First-principles data

[r2SCAN+rVV10] wurtzite AlN(0001) film sandwiched between O-terminated IrO₂(101) electrodes under short-circuit conditions, monodomain film of 8 cation layers, rutile IrO₂ electrodes strained to the film lattice (remark: not checked against measurements): minimum principal strain of the electrode matched to the film (tensile positive) = -2.4 %, maximum in-plane principal strain applied to the electrode to match the film (positive for tension) = 3.5 %
[r2SCAN+rVV10] wurtzite Al₀.₆₇Sc₀.₃₃N(0001) film sandwiched between Ir-terminated IrAl(001) electrodes under short-circuit conditions, single-domain ordered alloy film of 8 cation planes, less abundant cation in zigzag chains, atomically sharp contacts to CsCl-type IrAl strained to the film (remark: not checked against measurements): minimum principal strain of the electrode matched to the film (tensile positive) = -5.7 %, maximum in-plane principal strain applied to the electrode to match the film (positive for tension) = -1.6 %
[r2SCAN+rVV10] a shorted capacitor of tetragonal (P4mm) KNbO3 (001) between SrO-ended SrRuO3(001) electrodes, 17 cation planes thick, ending in NbO2, cubic perovskite SrRuO3 strained to fit the film, abrupt single-domain model (remark: not checked against measurements): minimum principal strain of the electrode matched to the film (tensile positive) = 1.3 %, maximum in-plane principal strain applied to the electrode to match the film (positive for tension) = 1.3 %
[r2SCAN+rVV10] a shorted capacitor of tetragonal (P4mm) KNbO3 (001) between V(001) electrodes, 17 cation planes thick, ending in NbO2, bcc V strained to fit the film, abrupt single-domain model (remark: not checked against measurements): minimum principal strain of the electrode matched to the film (tensile positive) = -5.8 %, maximum in-plane principal strain applied to the electrode to match the film (positive for tension) = -5.8 %
[r2SCAN+rVV10] short-circuited metal-ferroelectric-metal capacitor of P4mm PbTiO₃(001) with VO₂-terminated SrVO₃(001) as the metal, thickness 17 cation planes, terminated by PbO, SrVO₃ in the cubic perovskite structure strained to match the ferroelectric, abrupt junctions, single-domain state (remark: not checked against measurements): minimum principal strain of the electrode matched to the film (tensile positive) = 1.5 %, maximum in-plane principal strain applied to the electrode to match the film (positive for tension) = 1.5 %
[r2SCAN+rVV10] short-circuited Pt/BaTiO₃/Pt heterostructure (tetragonal P4mm film, all layers (001)-oriented), 16 cation planes thick, ending in TiO2 below and BaO above, fcc Pt strained to fit the film, abrupt single-domain model (remark: not checked against measurements): minimum principal strain of the electrode matched to the film (tensile positive) = 0.8 %, maximum in-plane principal strain applied to the electrode to match the film (positive for tension) = 0.8 %
[r2SCAN+rVV10] a shorted capacitor of wurtzite Al0.67Sc0.33N (0001) between Pt(111) electrodes, 8 cation planes thick, ordered alloy with zigzag chains of the rarer cation, at +2% biaxial strain, fcc Pt strained to fit the film, abrupt single-domain model (remark: not checked against measurements): minimum principal strain of the electrode matched to the film (tensile positive) = 3.3 %, maximum in-plane principal strain applied to the electrode to match the film (positive for tension) = 3.8 %
[r2SCAN+rVV10] shorted MIM structure with ruthenium-terminated RuAl(001) plates and a (001)-oriented P4mm KNbO₃ insulator, tFE = 17 cation layers, NbO₂-terminated, RuAl (CsCl type) strained to the FE lattice, sharp interfaces, single domain (remark: not checked against measurements): minimum principal strain of the electrode matched to the film (tensile positive) = -5.8 %, maximum in-plane principal strain applied to the electrode to match the film (positive for tension) = -5.8 %